DFT results

At the DFT-HSE06 level, a (100)-oriented Au2 Bi1 Pd2 surface (P4/mbm) (slab thickness = 14.5 Å) (remark: doubtful: it includes the strain energy of another functional's geometry) shows a surface energy of 0.98 J/m2.
According to DFT-HSE06, the (110) surface of Ta3W4Cr (P4/mmm) (8.9 Å film) (remark: doubtful: it includes the strain energy of another functional's geometry) has a surface energy of 3.22 J/m2.
According to MS0, a (100)-oriented Br4 Cs1 Cu2 Li1 surface (I222) (slab thickness = 9.8 Å) (remark: doubtful: it includes the strain energy of another functional's geometry) has a surface energy of 0.21 J/m2.
According to SOGGA, the (11-20) surface of LaAgPb (P63mc) (7.3 Å film) (remark: doubtful: it includes the strain energy of another functional's geometry) has a surface energy of 1.11 J/m2.
According to SevenNet-l3i5 (machine-learned potential), a (100)-oriented Al1 La1 Zn1 surface (Pnma) (slab thickness = 11.5 Å) has a surface energy of 0.87 J/m2.
At the vdW-DF2 level, the (100) surface of Y2Sc3GaN6 (C2/m) (13.7 Å film) (remark: doubtful: it includes the strain energy of another functional's geometry) shows a surface energy of 0.83 J/m2.
At the SevenNet-0 (machine-learned potential) level, a (100)-oriented Ni6 Se2 Sn1 surface (I4mm) (slab thickness = 7.3 Å) shows a surface energy of 0.85 J/m2.
According to PBEsol+SOC, a (100)-oriented Ca1 Ge2 Mn1 Pd1 surface (I-4m2) (slab thickness = 4.1 Å) (remark: doubtful: it includes the strain energy of another functional's geometry) has a surface energy of 1.24 J/m2.
According to r2SCAN+SOC, the (11-20) surface of Ge5S2Se2Te (R3m) (7.8 Å film) (remark: doubtful: it includes the strain energy of another functional's geometry) has a surface energy of 0.19 J/m2.
At the DFT-HSE06 level, a (110)-oriented Cu1 Nb5 surface (P4/mmm) (slab thickness = 4.7 Å) (remark: doubtful: it includes the strain energy of another functional's geometry) shows a surface energy of 2.28 J/m2.
At the DFT-PBEsol level, a (010)-oriented Mg1 N5 Ti4 surface (Immm) (slab thickness = 6.3 Å) shows a surface energy of 1.38 J/m2.
According to optPBE-vdW, a (010)-oriented C4 Hf5 N1 surface (Immm) (slab thickness = 9.2 Å) (remark: doubtful: it includes the strain energy of another functional's geometry) has a surface energy of 1.90 J/m2.
According to PET-OMat-S (machine-learned potential), a (001)-oriented Cd1 Pb2 Te3 surface (Immm) (slab thickness = 6.6 Å) has a surface energy of 0.40 J/m2.
At the r2SCAN+D3(BJ) level, a (100)-oriented Cu2 Ge1 Mg1 Se4 surface (I-42m) (slab thickness = 5.7 Å) shows a surface energy of 0.61 J/m2.
According to MACE-MPA-0 (machine-learned potential), a (100)-oriented Nb1 O2 surface (P-1) (slab thickness = 8.3 Å) has a surface energy of 0.69 J/m2.
At the WC level, the (010) surface of RbSb (P21/c) (17.9 Å film) (remark: doubtful: it includes the strain energy of another functional's geometry) shows a surface energy of 0.37 J/m2.
At the GAM level, a (100)-oriented Ir2 Mo1 surface (Pnma) (slab thickness = 9.5 Å) (remark: doubtful: it includes the strain energy of another functional's geometry) shows a surface energy of 3.13 J/m2.
According to MACE-MPA-0 (machine-learned potential), the (100) surface of Sr2CoPtO6 (I4/m) (5.2 Å film) has a surface energy of 0.72 J/m2.
According to MS-PBEl, a (001)-oriented C1 Te2 Y4 surface (C2/m) (slab thickness = 21.8 Å) (remark: doubtful: it includes the strain energy of another functional's geometry) has a surface energy of 0.47 J/m2.
At the DFT (LDA) level, a (110)-oriented Al5 Cu1 surface (Pmmm) (slab thickness = 9.0 Å) (remark: doubtful: it includes the strain energy of another functional's geometry) shows a surface energy of 0.99 J/m2.
According to DFT-HSE06, a (110)-oriented Ag1 Cu1 Hf1 In1 surface (F-43m) (slab thickness = 11.5 Å) (remark: doubtful: it includes the strain energy of another functional's geometry) has a surface energy of 1.31 J/m2.
According to DFT-PBEsol, the (100) surface of Cd4ZnSTe4 (Imm2) (6.7 Å film) (remark: doubtful: the cells may differ in a second way, such as a distortion that only some of them made, so their differences needn't come from the stated change) has a surface energy of 0.32 J/m2.
According to r2SCAN+rVV10, a (110)-oriented Cr1 Mn1 Nb2 surface (Fm-3m) (slab thickness = 10.8 Å) (remark: doubtful: it includes the strain energy of another functional's geometry) has a surface energy of 2.42 J/m2.
According to SevenNet-0 (machine-learned potential), a (0001)-oriented O3 Tb2 surface (P-3m1) (slab thickness = 17.3 Å) has a surface energy of 0.77 J/m2.